Computed values

We ran HSE on a palladium substitutional on cobalt in Ti2CoGa [P4/mmm] (site fraction 1/8) and found that its substitutional energy is -0.73 eV.
When an arsenic substitutional on sulfur (site 3 of 3) in MgCdSSe [P3m1] (site fraction 1/9) is calculated with GGA-PBEsol, the substitutional energy is 3.12 eV.
We ran HSE on a germanium substitutional on bismuth in BaBi2Al2O7 [R32] (site fraction 1/8) and found that its substitutional energy is -0.36 eV.
When a sodium substitutional on indium in chalcopyrite AIS [I-42d] (site fraction 1/8) is calculated with rev-vdW-DF2 (remark: doubtful: it includes the strain energy of another functional's geometry), the substitutional energy is 1.14 eV.
When a gallium substitutional on germanium (site 1 of 2) in Y8AuGe5 [I-4] (site fraction 1/10) is calculated with rev-vdW-DF2 (remark: doubtful: it includes the strain energy of another functional's geometry), the substitutional energy is 1.07 eV.
When a zirconium substitutional on titanium in Ruddlesden–Popper Sr3Ti2O7 (site fraction 1/8) is calculated with r2SCAN+D3(BJ)-ATM, the substitutional energy is -0.07 eV.
We ran r²SCAN on Y substituting for La (18-fold site) in La2CoPd3Ge4 [P4mm] (1 in 8) and found that its substitutional energy is 0.13 eV.
We ran vdW-DF-cx on a selenium substitutional on sulfur in CdI2-type silicon disulfide [P-3m1] (site fraction 1/36) (remark: doubtful: it includes the strain energy of another functional's geometry) and found that its substitutional energy is 0.71 eV.
When a tin substitutional on silicon (site 2 of 5) in Ge9Si5 [Cm] (site fraction 1/15) is calculated with GAM (remark: doubtful: it includes the strain energy of another functional's geometry), the substitutional energy is 0.39 eV.
When Be substituting for Ga (site 2 of 3) in InGa6As7 [Imm2] (1 in 12) is calculated with PET-OMat-S (machine-learned potential), the substitutional energy is 0.45 eV.
When a tantalum substitutional on platinum in NbSnPtS6 [P3m1] (site fraction 1/4) is calculated with r²SCAN (remark: doubtful: it includes the strain energy of another functional's geometry), the substitutional energy is -1.23 eV.
When a rhenium substitutional on platinum in VPt3 [Pm-3m] (site fraction 1/24) is calculated with SOGGA (remark: doubtful: it includes the strain energy of another functional's geometry), the substitutional energy is 0.33 eV.
We ran GGA-PBEsol on Cl substituting for I in NaH4O2I [P-1] (1 in 6) and found that its substitutional energy is -0.61 eV.
We ran r2SCAN+rVV10 on a sulfur substitutional on phosphorus (6-fold site) in TiCo6P4 [P-6m2] (site fraction 1/12) and found that its substitutional energy is 0.72 eV.
We ran MS-B86bl on In substituting for Ag in SrMg4AgZn2 [R-3m] (1 in 4) (remark: doubtful: it includes the strain energy of another functional's geometry) and found that its substitutional energy is 0.36 eV.
When a mercury substitutional on indium (4-fold site) in MgLa2Zn4In3 [C222] (site fraction 1/9) is calculated with SG4 (remark: doubtful: it includes the strain energy of another functional's geometry), the substitutional energy is 0.19 eV.
We ran optB88-vdW on an antimony substitutional on sulfur (next to 5 Cd and 1 Sn) in Cd3SnS4 [P4/mmm] (site fraction 1/16) (remark: doubtful: it includes the strain energy of another functional's geometry) and found that its substitutional energy is 1.98 eV.
We ran r2SCAN-L on Sn substituting for Zr in Zr2ZnN [R-3m] (1 in 14) (remark: doubtful: it includes the strain energy of another functional's geometry) and found that its substitutional energy is 1.82 eV.
When In substituting for Au in Ni2AuSn4 [R-3m] (1 in 4) is calculated with optB88-vdW (remark: doubtful: it includes the strain energy of another functional's geometry), the substitutional energy is 0.46 eV.
We ran GGA-PBEsol on a ruthenium substitutional on vanadium in Y2V2O7 [Fd-3m] (site fraction 1/8) (remark: doubtful: the cell isn't fully relaxed) and found that its substitutional energy is 4.18 eV.
We ran r2SCAN+rVV10 on a bismuth substitutional on selenium (next to 1 Cu and 2 Sc) in BaScCuSe3 [P21/m] (site fraction 1/12) and found that its substitutional energy is 3.53 eV.
We ran HSE on a mercury substitutional on zinc in Cu2ZnSiSTe3 [Cm] (site fraction 1/4) and found that its substitutional energy is 0.77 eV.
When a tungsten substitutional on molybdenum in MoRh4 [C2/m] (site fraction 1/6) is calculated with GGA-PBEsol, the substitutional energy is -0.08 eV.
When Al substituting for Pt in L12 PtNi3 [Pm-3m] (1 in 8) is calculated with r²SCAN, the substitutional energy is -1.10 eV.